| compound | symmetry | theory | remark | result |
|---|---|---|---|---|
| AgZn2GaO4 | I-42m | DFT-r2SCAN | signs depend on the cell's orientation | second-harmonic generation coefficient d14 69.5 pm/V |
| LaYZn₂As₂O₂ | P4mm | DFT-r2SCAN | signs depend on the cell's orientation | second-harmonic generation coefficient d33 3.93 pm/V; second-harmonic generation coefficient d31 -3.01 pm/V |